Relaxed structures from a DFT study of Ba on Hf's site in HfZrO4 (P21)

They can include metastable forms and reference structures, such as a clean host or a free molecule. Learned potentials proposed many of the starting structures, and made any amorphous part.

A periodic cell (BaHf15O64Zr16, charge -2), relaxed in r2SCAN with forces of up to 0.23 eV/Å left:
96
Lattice="-0.0046 0 10.5321 10.0993 0 5.2652 -0.0023 10.1551 5.266" pbc="T T T"
O 2.286 0.902 2.133
Zr 1.171 2.584 2.485
Zr 3.893 0.051 2.827
O 2.905 3.292 3.368
O 0.242 1.28 3.893
O 5.262 1.31 3.879
O 0.206 6.302 3.875
O 0.193 3.814 4.079
O 7.89 0.735 4.574
O 2.89 5.759 4.568
O 2.926 0.729 4.673
Hf 3.883 2.567 5.101
Hf 1.186 0.019 5.424
Hf 6.233 0.005 5.434
Hf 1.18 5.089 5.443
O 2.184 3.248 5.939
O 7.257 3.3 5.942
O 2.216 7.896 6.058
O 4.871 1.303 6.479
O 4.836 6.345 6.463
O 9.727 1.42 6.636
O 4.864 3.824 6.657
O 2.13 0.701 7.249
O 7.18 0.66 7.191
O 7.19 5.787 7.197
O 2.061 5.603 7.282
Zr 1.186 2.581 7.718
Zr 6.27 2.569 7.708
Zr 1.154 7.582 7.75
Zr 6.176 7.649 7.715
Zr 3.938 0.074 8.042
Zr 8.946 0.028 8.054
Zr 3.853 5.095 8.061
Zr 8.922 5.097 8.06
O 7.972 3.244 8.59
O 2.916 3.28 8.603
O 7.792 8.344 8.628
O 2.86 8.37 8.63
O 5.471 1.337 9.132
O 5.215 6.389 9.135
O 0.149 6.354 9.157
O 0.205 3.841 9.342
O 5.271 3.882 9.309
O 0.195 8.902 9.326
O 5.22 8.916 9.33
O 3.243 0.899 9.716
O 7.892 5.812 9.822
O 2.843 5.854 9.836
O 7.965 0.707 9.853
Hf 8.939 2.537 10.364
Hf 3.938 2.622 10.351
Hf 8.892 7.597 10.36
Hf 3.86 7.654 10.358
Hf 6.217 0.046 10.669
Hf 1.161 5.11 10.708
Hf 6.22 5.123 10.708
O 2.226 3.318 11.225
O 7.254 3.303 11.213
O 7.205 8.331 11.214
O 2.185 8.356 11.255
O 4.898 1.334 11.739
O 9.927 1.274 11.679
O 9.866 6.292 11.727
O 4.834 6.372 11.73
O 9.894 3.79 11.933
O 4.9 3.86 11.943
O 4.849 8.888 11.909
O 9.784 8.75 12.014
O 7.19 0.746 12.433
O 2.146 5.804 12.466
O 7.199 5.804 12.457
Zr 6.232 2.583 12.995
Zr 1.14 7.651 12.985
Zr 6.226 7.654 12.988
Zr 3.85 5.092 13.329
Zr 8.908 5.088 13.33
O 7.91 3.305 13.878
O 7.9 8.323 13.901
O 2.827 8.403 13.942
O 10.063 1.41 14.198
O 5.226 6.371 14.386
O 5.252 3.838 14.593
O 5.25 8.923 14.551
O 7.882 5.835 15.103
Hf 8.929 2.539 15.619
Hf 3.88 7.594 15.6
Hf 8.903 7.659 15.614
Ba 1.289 10.149 15.845
Hf 6.222 5.09 15.963
O 7.217 8.375 16.5
O 9.878 6.393 17.009
O 9.881 8.914 17.126
O 9.939 3.89 17.187
O 4.809 8.925 17.157
Zr 8.866 10.149 18.533
O 10.082 8.737 19.65

A periodic cell (BaHf15O64Zr16), relaxed in r2SCAN with forces of up to 0.49 eV/Å left:
96
Lattice="-0.0046 0 10.5321 10.0993 0 5.2652 -0.0023 10.1551 5.266" pbc="T T T"
O 2.236 0.851 2.17
Zr 1.141 2.575 2.507
Zr 3.87 0.022 2.864
O 2.875 3.292 3.376
O 0.157 1.288 3.892
O 5.232 1.285 3.888
O 0.202 6.328 3.885
O 0.161 3.821 4.081
O 7.887 0.76 4.55
O 2.881 5.764 4.588
O 2.879 0.738 4.711
Hf 3.865 2.553 5.111
Hf 6.258 0.001 5.404
Hf 1.106 0.072 5.418
Hf 1.163 5.096 5.444
O 2.167 3.257 5.96
O 7.223 3.268 5.965
O 2.293 7.994 6.091
O 4.838 1.231 6.483
O 4.849 6.311 6.474
O 9.771 1.4 6.583
O 4.845 3.779 6.673
O 7.163 0.701 7.184
O 7.195 5.776 7.19
O 2.008 0.751 7.312
O 2.063 5.622 7.276
Zr 6.262 2.541 7.66
Zr 1.137 2.656 7.718
Zr 1.165 7.623 7.719
Zr 6.216 7.619 7.736
Zr 8.955 0.031 7.993
Zr 3.833 5.067 8.06
Zr 8.903 5.101 8.072
O 7.915 3.277 8.589
O 7.853 8.344 8.611
O 2.861 3.274 8.684
O 2.848 8.352 8.707
O 5.215 6.356 9.129
O 0.175 6.379 9.174
O 5.24 1.262 9.253
O 0.182 3.866 9.34
O 5.267 3.853 9.325
O 0.209 8.926 9.329
O 5.252 8.884 9.31
O 3.793 0.909 9.391
O 7.795 0.792 9.78
O 7.899 5.848 9.831
O 2.85 5.821 9.862
Hf 3.904 7.591 10.324
Hf 8.87 2.558 10.351
Hf 8.951 7.658 10.365
Ba 1.537 0.118 10.458
Hf 3.948 2.762 10.459
Hf 1.14 5.107 10.715
Hf 6.254 5.123 10.714
O 2.187 3.272 11.242
O 7.207 3.295 11.231
O 7.291 8.377 11.24
O 2.385 8.564 11.444
O 4.812 1.315 11.741
O 9.836 1.294 11.675
O 4.856 6.343 11.744
O 9.883 6.349 11.741
O 4.962 8.794 11.806
O 9.853 3.834 11.918
O 9.901 8.854 11.947
O 4.876 3.857 11.965
O 7.154 0.715 12.446
O 2.147 5.832 12.451
O 7.215 5.796 12.458
Zr 3.67 9.836 12.899
Zr 6.227 2.561 13.025
Zr 1.081 7.627 13.003
Zr 6.285 7.621 13.012
Zr 8.884 0.021 13.285
Zr 8.916 5.114 13.345
Zr 3.837 5.1 13.361
O 7.89 3.32 13.892
O 7.964 8.328 13.876
O 2.781 8.335 14.004
O 10.077 1.439 14.221
O 5.248 6.334 14.399
O 0.054 8.823 14.416
O 5.243 8.882 14.492
O 5.232 3.814 14.608
O 7.885 5.848 15.107
Hf 8.932 2.542 15.622
Hf 3.932 7.563 15.629
Hf 8.919 7.654 15.604
Hf 6.225 5.074 15.959
Hf 6.199 10.118 15.994
O 7.223 8.356 16.491
O 9.883 6.4 17.015
O 9.91 8.912 17.116
O 9.917 3.89 17.192
O 4.825 8.895 17.182

A periodic cell (BaHf15O64Zr16, charge +2), relaxed in r2SCAN with forces of up to 0.58 eV/Å left:
96
Lattice="-0.0046 0 10.5321 10.0993 0 5.2652 -0.0023 10.1551 5.266" pbc="T T T"
O 2.201 0.768 2.16
Zr 1.242 2.505 2.564
Zr 3.884 0.03 2.881
O 2.906 3.261 3.374
O 0.129 1.285 3.922
O 5.228 1.283 3.914
O 0.172 6.286 3.854
O 0.192 3.817 4.086
O 7.875 0.761 4.522
O 2.864 5.758 4.588
O 2.856 0.748 4.7
Hf 3.864 2.551 5.139
Hf 1.109 0.057 5.43
Hf 1.141 5.149 5.435
O 2.157 3.29 5.961
O 7.222 3.255 5.96
O 2.209 8 6.095
O 9.754 1.105 6.532
O 4.833 1.217 6.493
O 4.823 6.297 6.486
O 4.832 3.772 6.672
O 7.142 0.696 7.207
O 7.188 5.735 7.195
O 2.016 0.755 7.306
O 2.05 5.627 7.295
Zr 6.245 2.545 7.657
Zr 1.137 2.671 7.704
Zr 6.187 7.588 7.718
Zr 1.3 7.54 7.824
Zr 8.912 4.995 8.024
Zr 3.849 5.044 8.073
Zr 8.781 0.053 8.259
O 7.934 3.197 8.599
O 7.841 8.33 8.556
O 2.835 3.287 8.707
O 2.905 8.344 8.718
O -0.005 1.419 8.959
O 5.215 6.338 9.145
O 0.181 6.349 9.2
O 3.898 0.965 9.294
O 5.353 1.27 9.287
O 5.266 3.849 9.313
O 0.165 3.855 9.323
O 0.214 8.896 9.301
O 5.276 8.877 9.308
O 7.903 5.792 9.79
O 7.776 0.803 9.902
O 2.822 5.841 9.853
Hf 8.854 7.585 10.212
Ba 1.692 0.134 10.33
Hf 3.939 7.576 10.345
Hf 8.896 2.604 10.392
Hf 3.969 2.748 10.453
Hf 1.174 5.026 10.718
Hf 6.251 5.1 10.728
Hf 6.271 10.146 10.676
O 7.327 8.357 11.249
O 2.206 3.216 11.256
O 7.207 3.295 11.251
O 2.4 8.555 11.439
O 9.836 1.304 11.695
O 9.751 9.738 11.73
O 4.771 1.29 11.761
O 4.856 6.325 11.766
O 9.881 6.617 11.774
O 4.987 8.776 11.8
O 9.849 3.929 11.906
O 4.883 3.843 11.963
O 7.221 5.801 12.446
O 7.128 0.683 12.48
O 2.147 5.775 12.455
Zr 3.677 9.819 12.869
Zr 6.224 2.538 13.034
Zr 1.092 7.58 13.004
Zr 6.277 7.603 13.019
Zr 8.898 0.006 13.281
Zr 3.856 5.093 13.367
Zr 8.912 5.155 13.359
O 7.895 3.323 13.891
O 7.989 8.313 13.885
O 2.782 8.311 13.992
O 5.239 6.332 14.415
O 0.065 8.79 14.419
O 5.229 8.869 14.496
O 5.231 3.805 14.611
O 7.874 5.834 15.103
Hf 8.888 2.525 15.536
Hf 3.9 7.548 15.633
Hf 8.93 7.597 15.636
Hf 6.212 5.065 15.963
Hf 6.158 10.083 16.042
O 7.206 8.314 16.477
O 9.883 6.283 17.011
O 9.916 8.861 17.106
O 9.903 3.644 17.184
O 4.788 8.87 17.185

A periodic cell (BaHf15O64Zr16, charge +4), relaxed in r2SCAN with forces of up to 0.42 eV/Å left:
96
Lattice="-0.0046 0 10.5321 10.0993 0 5.2652 -0.0023 10.1551 5.266" pbc="T T T"
Zr 1.047 2.673 2.584
O 2.272 0.82 2.836
O 2.814 3.352 3.4
O 5.129 1.246 3.84
O 0.097 6.463 3.856
O 0.08 1.327 3.953
O 0.142 3.904 4.041
O 2.607 0.778 4.299
Hf 3.856 2.587 5.089
Hf 6.238 0.022 5.418
Hf 1.195 5.111 5.42
Hf 0.949 0.01 5.509
O 7.248 3.285 5.926
O 2.18 3.334 5.95
O 2.491 8.24 6.261
O 4.756 1.183 6.378
O 4.889 6.277 6.43
O 9.81 1.389 6.628
O 4.848 3.755 6.625
O 2.103 0.871 7.011
O 7.277 5.808 7.035
O 7.159 0.761 7.138
O 2.176 5.721 7.178
Zr 6.271 2.56 7.644
Zr 1.113 2.611 7.68
Zr 6.381 7.538 7.737
Zr 1.313 7.558 7.786
Zr 3.878 5.057 8.021
Zr 8.932 5.115 7.971
Zr 4.095 9.95 8.026
Zr 8.86 0.113 8.069
O 7.942 3.252 8.532
O 2.759 3.342 8.701
O 8.047 8.286 8.697
O 2.932 8.332 8.772
O 0.037 1.267 8.955
O 0.209 6.289 9.121
O 5.245 6.331 9.105
O 3.819 1.012 9.178
O 5.29 1.241 9.195
O 0.13 3.775 9.3
O 5.242 3.816 9.272
O 5.354 8.844 9.3
O 0.178 8.871 9.38
O 7.775 5.677 9.644
O 7.745 0.85 9.764
O 2.871 5.812 9.826
Hf 8.835 2.603 10.342
Hf 3.96 7.535 10.34
Hf 3.913 2.722 10.401
Hf 8.62 7.28 10.549
Ba 1.697 0.27 10.63
Hf 1.168 5.017 10.608
O 9.912 8.864 10.607
Hf 6.178 5.03 10.686
O 2.155 3.096 11.272
O 7.173 3.29 11.252
O 7.268 8.487 11.316
O 2.438 8.568 11.428
O 4.609 1.137 11.646
O 9.693 1.249 11.698
O 4.888 6.273 11.761
O 9.992 6.344 11.757
O 4.958 8.759 11.827
O 4.85 3.773 11.941
O 9.861 3.818 11.875
O 10.036 8.905 12.082
O 7.431 6.015 12.168
O 7.043 0.703 12.436
O 2.182 5.743 12.356
Zr 3.621 9.809 12.846
Zr 6.218 2.527 13.043
Zr 1.236 7.431 12.981
Zr 6.284 7.626 13.033
Zr 8.746 0.022 13.278
Zr 3.867 5.055 13.34
Zr 8.936 5.085 13.308
O 7.839 3.359 13.863
O 7.909 8.425 13.914
O 2.59 8.515 14.095
O 5.248 6.29 14.359
O 5.169 8.843 14.517
O 5.194 3.783 14.585
O 7.83 5.915 14.947
O 7.789 0.841 14.999
O 2.776 5.935 14.982
Hf 8.928 2.478 15.614
Hf 3.923 7.552 15.632
Hf 8.915 7.572 15.571
Hf 6.231 5.052 15.896
Hf 6.201 10.073 15.927
O 7.425 8.461 16.577
O 9.955 6.366 16.92
O 9.922 3.88 17.149
O 5.041 8.765 17.188
O 10.074 8.904 17.421

A periodic cell (BaHf15O64Zr16, charge -1, atomic moments summing to 0.9 μB), relaxed in r2SCAN with forces of up to 0.17 eV/Å left:
96
Lattice="-0.0046 0 10.5321 10.0993 0 5.2652 -0.0023 10.1551 5.266" pbc="T T T"
O 2.268 0.882 2.135
Zr 1.154 2.578 2.493
Zr 3.885 0.045 2.841
O 2.894 3.289 3.36
O 0.205 1.285 3.892
O 5.253 1.302 3.88
O 0.202 6.318 3.878
O 0.181 3.822 4.075
O 7.889 0.746 4.574
O 2.884 5.759 4.573
O 2.904 0.731 4.685
Hf 3.873 2.567 5.091
Hf 1.166 0.023 5.425
Hf 6.241 0.005 5.416
Hf 1.168 5.1 5.441
O 2.176 3.251 5.945
O 7.238 3.29 5.953
O 2.225 7.921 6.048
O 4.858 1.288 6.463
O 4.832 6.337 6.466
O 9.734 1.415 6.617
O 4.856 3.811 6.661
O 7.15 0.678 7.205
O 7.186 5.786 7.193
O 2.113 0.695 7.312
O 2.057 5.602 7.284
Zr 1.161 2.61 7.709
Zr 6.269 2.573 7.692
Zr 1.155 7.601 7.734
Zr 6.181 7.638 7.723
Zr 8.942 0.036 8.035
Zr 3.841 5.076 8.061
Zr 8.916 5.106 8.059
O 2.912 3.224 8.633
O 7.952 3.259 8.59
O 7.805 8.347 8.62
O 2.861 8.355 8.633
O 5.334 1.283 9.125
O 5.209 6.369 9.127
O 0.16 6.372 9.166
O 0.205 3.856 9.331
O 5.276 3.859 9.315
O 0.193 8.922 9.32
O 5.221 8.902 9.333
O 7.889 0.75 9.824
O 3.413 0.8 9.798
O 2.85 5.818 9.845
O 7.895 5.83 9.82
Hf 3.856 7.628 10.347
Hf 8.917 2.548 10.361
Hf 3.945 2.701 10.418
Hf 8.906 7.622 10.353
Ba 1.338 0.031 10.537
Hf 6.199 0.02 10.693
Hf 1.144 5.119 10.709
Hf 6.232 5.129 10.706
O 2.202 3.288 11.222
O 7.238 3.307 11.22
O 7.224 8.347 11.222
O 2.198 8.374 11.264
O 9.915 1.284 11.677
O 9.864 6.322 11.735
O 4.843 6.373 11.731
O 4.902 1.356 11.752
O 9.875 3.814 11.919
O 4.885 3.871 11.945
O 4.867 8.867 11.892
O 9.831 8.807 11.973
O 7.186 0.74 12.437
O 2.138 5.805 12.46
O 7.199 5.8 12.455
Zr 6.235 2.584 13.007
Zr 6.246 7.64 12.996
Zr 1.128 7.654 12.985
Zr 3.915 10.139 13.198
Zr 8.872 0.008 13.272
Zr 3.841 5.103 13.339
Zr 8.91 5.105 13.336
O 7.911 3.316 13.886
O 7.93 8.324 13.881
O 2.829 8.395 13.934
O 10.065 1.429 14.206
O 5.23 6.358 14.391
O 0.002 8.77 14.393
O 5.261 8.899 14.538
O 5.245 3.833 14.592
O 7.882 5.843 15.104
Hf 8.927 2.549 15.618
Hf 3.893 7.584 15.604
Hf 8.902 7.664 15.611
Hf 6.219 5.091 15.96
O 7.21 8.373 16.494
O 9.873 6.4 17.012
O 9.877 8.919 17.122
O 9.927 3.89 17.181
O 4.809 8.926 17.166

A periodic cell (BaHf15O64Zr16, charge +1, atomic moments summing to 0.9 μB), relaxed in r2SCAN with forces of up to 0.43 eV/Å left:
96
Lattice="-0.0046 0 10.5321 10.0993 0 5.2652 -0.0023 10.1551 5.266" pbc="T T T"
O 2.198 0.788 2.329
Zr 1.096 2.637 2.538
O 2.873 3.287 3.359
O 0.143 1.307 3.909
O 5.241 1.284 3.886
O 0.211 6.349 3.889
O 0.156 3.843 4.078
O 2.83 0.759 4.577
O 7.905 0.762 4.555
O 2.89 5.758 4.581
Hf 3.881 2.599 5.095
Hf 6.273 0.003 5.414
Hf 1.05 0.068 5.439
Hf 1.173 5.11 5.45
O 2.17 3.264 5.944
O 7.224 3.263 5.957
O 2.301 7.998 6.092
O 4.791 1.212 6.43
O 4.861 6.306 6.471
O 9.785 1.412 6.604
O 4.847 3.777 6.661
O 7.147 0.71 7.187
O 2.035 0.777 7.235
O 7.201 5.771 7.179
O 2.071 5.627 7.275
Zr 6.266 2.552 7.661
Zr 1.145 2.664 7.712
Zr 1.18 7.622 7.73
Zr 6.251 7.597 7.731
Zr 8.945 0.033 8.001
Zr 3.844 5.074 8.056
Zr 8.904 5.127 8.079
Zr 3.993 10.119 8.108
O 7.913 3.289 8.586
O 7.887 8.334 8.605
O 2.858 3.287 8.682
O 2.885 8.332 8.695
O 0.016 1.433 8.967
O 5.227 6.358 9.13
O 5.22 1.261 9.245
O 0.188 6.379 9.177
O 0.179 3.869 9.338
O 5.274 3.854 9.31
O 0.208 8.929 9.33
O 5.276 8.883 9.308
O 3.772 0.914 9.375
O 7.79 0.799 9.778
O 7.906 5.856 9.833
O 2.862 5.808 9.869
Hf 3.91 7.579 10.325
Hf 8.862 2.571 10.353
Hf 3.942 2.765 10.439
Hf 8.966 7.672 10.375
Ba 1.537 0.122 10.516
Hf 1.143 5.106 10.707
Hf 6.257 5.124 10.706
O 7.197 3.288 11.228
O 7.303 8.386 11.241
O 2.168 3.214 11.25
O 2.398 8.595 11.426
O 4.756 1.282 11.739
O 9.805 1.296 11.692
O 4.861 6.336 11.745
O 9.889 6.358 11.747
O 4.972 8.79 11.806
O 9.858 3.838 11.91
O 4.871 3.847 11.952
O 9.912 8.863 11.96
O 2.149 5.834 12.444
O 7.13 0.701 12.45
O 7.22 5.792 12.452
Zr 3.673 9.825 12.901
Zr 6.236 2.564 13.015
Zr 1.085 7.632 13.008
Zr 6.293 7.616 13.01
Zr 8.883 0.032 13.303
Zr 3.844 5.106 13.346
Zr 8.924 5.118 13.34
O 7.895 3.31 13.886
O 7.964 8.335 13.878
O 2.778 8.336 14.001
O 5.255 6.332 14.392
O 0.082 8.856 14.437
O 5.237 8.879 14.491
O 5.237 3.818 14.592
O 7.893 5.847 15.099
Hf 8.94 2.546 15.62
Hf 3.935 7.551 15.621
Hf 8.923 7.647 15.601
Hf 6.233 5.074 15.947
Hf 6.208 10.108 15.976
O 7.233 8.352 16.484
O 9.89 6.405 17.015
O 9.911 8.916 17.124
O 9.91 3.906 17.194
O 4.854 8.867 17.175

A periodic cell (BaHf15O64Zr16, charge +3, atomic moments summing to 0.9 μB), relaxed in r2SCAN with forces of up to 0.44 eV/Å left:
96
Lattice="-0.0046 0 10.5321 10.0993 0 5.2652 -0.0023 10.1551 5.266" pbc="T T T"
O 2.187 0.736 2.325
Zr 1.197 2.576 2.602
O 2.9 3.269 3.37
O 0.121 1.3 3.937
O 5.232 1.284 3.91
O 0.179 6.299 3.858
O 0.191 3.833 4.082
O 7.889 0.766 4.524
O 2.806 0.761 4.577
O 2.873 5.757 4.58
Hf 3.886 2.599 5.126
Hf 1.153 5.163 5.444
Hf 1.048 0.042 5.453
O 2.163 3.293 5.949
O 7.222 3.251 5.953
O 2.219 8.01 6.097
O 4.789 1.195 6.438
O 9.767 1.107 6.549
O 4.834 6.29 6.48
O 4.835 3.769 6.664
O 7.124 0.703 7.212
O 2.039 0.771 7.238
O 7.192 5.729 7.186
O 2.058 5.632 7.293
Zr 6.251 2.554 7.657
Zr 1.144 2.679 7.699
Zr 6.22 7.564 7.713
Zr 1.313 7.541 7.832
Zr 8.911 5.018 8.025
Zr 3.855 5.051 8.069
Zr 4.009 10.126 8.124
Zr 8.77 0.058 8.257
O 7.932 3.208 8.597
O 7.861 8.328 8.556
O 2.827 3.303 8.713
O 2.938 8.331 8.707
O 0.026 1.413 8.968
O 5.224 6.339 9.145
O 0.193 6.35 9.201
O 3.89 0.985 9.264
O 5.344 1.268 9.278
O 5.27 3.849 9.298
O 0.162 3.856 9.319
O 0.209 8.899 9.298
O 5.298 8.875 9.311
O 7.908 5.802 9.79
O 7.777 0.807 9.902
O 2.832 5.832 9.859
Hf 8.868 7.597 10.222
Hf 3.942 7.565 10.347
Ba 1.703 0.14 10.382
Hf 8.888 2.611 10.395
Hf 3.962 2.754 10.44
Hf 1.175 5.023 10.711
Hf 6.253 5.1 10.719
Hf 6.287 10.145 10.685
O 7.2 3.291 11.247
O 2.188 3.161 11.269
O 7.34 8.368 11.253
O 2.407 8.582 11.42
O 4.72 1.256 11.747
O 9.811 1.306 11.71
O 9.765 9.748 11.742
O 4.862 6.319 11.764
O 9.89 6.619 11.778
O 4.996 8.768 11.801
O 9.854 3.93 11.898
O 4.879 3.833 11.953
O 2.149 5.774 12.449
O 7.227 5.798 12.438
O 7.104 0.672 12.482
Zr 3.687 9.804 12.876
Zr 6.233 2.542 13.024
Zr 1.093 7.582 13.007
Zr 6.288 7.598 13.015
Zr 8.893 0.011 13.298
Zr 3.864 5.098 13.352
Zr 8.922 5.159 13.351
O 7.9 3.316 13.883
O 7.987 8.321 13.887
O 2.773 8.316 13.994
O 5.245 6.332 14.407
O 0.085 8.811 14.43
O 5.216 8.869 14.494
O 5.237 3.811 14.598
O 7.881 5.833 15.092
Hf 8.894 2.531 15.533
Hf 3.903 7.535 15.628
Hf 8.932 7.589 15.631
Hf 6.223 5.065 15.952
Hf 6.167 10.07 16.022
O 7.212 8.307 16.469
O 9.889 6.286 17.01
O 9.912 8.863 17.11
O 9.898 3.662 17.188
O 4.818 8.843 17.179

A periodic cell (BaHf15O64Zr16, charge +2), relaxed in r2SCAN with forces of up to 0.53 eV/Å left:
96
Lattice="-0.0046 0 10.5321 10.0993 0 5.2652 -0.0023 10.1551 5.266" pbc="T T T"
Zr 1.001 2.729 2.538
O 2.826 3.27 3.34
O 0.185 1.305 3.832
O 5.261 1.277 3.94
O 0.203 6.374 3.916
O 0.13 3.869 4.077
O 2.787 0.73 4.409
O 7.913 0.732 4.569
O 2.844 5.895 4.6
Hf 3.843 2.538 5.085
Hf 6.282 0.01 5.445
Hf 1.096 0.088 5.413
Hf 1.155 5.136 5.461
O 2.153 3.293 5.926
O 7.193 3.25 5.957
O 2.369 8.36 6.203
O 4.781 1.2 6.471
O 4.859 6.305 6.467
O 9.863 1.44 6.579
O 4.815 3.77 6.672
O 2.246 9.54 7.103
O 7.173 0.735 7.187
O 2.041 0.795 7.226
O 2.109 5.747 7.233
O 7.181 5.754 7.183
Zr 6.233 2.571 7.68
Zr 1.119 2.68 7.675
Zr 6.253 7.56 7.747
Zr 1.133 7.67 7.802
Zr 8.955 0.032 7.966
Zr 3.829 5.091 8.072
Zr 8.88 5.168 8.107
Zr 4.012 10.014 8.199
O 7.904 3.296 8.584
O 7.877 8.321 8.611
O 2.817 3.28 8.678
O 2.96 8.045 8.769
O 5.252 6.335 9.172
O 0.217 6.386 9.213
O 5.278 1.285 9.303
O 5.261 3.841 9.311
O 0.234 8.939 9.324
O 5.281 8.872 9.326
O 3.833 0.926 9.362
O 0.153 3.868 9.351
O 7.811 0.786 9.789
O 7.907 5.854 9.857
O 2.918 5.648 9.959
Ba 1.505 0.31 10.279
Hf 8.828 2.564 10.345
Hf 3.923 7.497 10.405
Hf 8.972 7.702 10.382
Hf 3.914 2.772 10.452
Hf 1.125 5.098 10.717
Hf 6.259 5.097 10.716
O 7.172 3.257 11.239
O 7.285 8.378 11.247
O 2.12 3.123 11.275
O 2.418 8.592 11.458
O 9.822 1.302 11.623
O 4.645 1.259 11.816
O 4.877 6.293 11.808
O 9.919 6.401 11.776
O 4.98 8.768 11.831
O 9.835 3.87 11.913
O 9.861 8.88 11.915
O 4.842 3.836 11.966
O 7.094 0.731 12.466
O 2.13 5.815 12.467
O 7.233 5.784 12.455
Zr 3.678 9.83 12.891
Zr 6.183 2.568 13.041
Zr 1.092 7.646 13.021
Zr 6.334 7.603 13.011
Zr 8.851 0.005 13.244
Zr 3.82 5.105 13.375
Zr 8.915 5.13 13.369
O 7.825 3.36 13.916
O 8 8.325 13.877
O 9.986 1.49 14.119
O 2.78 8.374 14.064
O 5.256 6.338 14.419
O 0.07 8.875 14.405
O 5.285 8.876 14.507
O 5.158 3.816 14.616
O 7.887 5.872 15.121
Hf 8.887 2.542 15.601
Hf 4.044 7.59 15.592
Hf 8.928 7.666 15.625
Hf 6.225 5.051 15.954
Hf 6.213 10.129 16.012
O 7.271 8.395 16.519
O 9.885 6.426 17.044
O 9.94 8.931 17.106
O 9.865 3.944 17.204
O 4.897 8.836 17.186
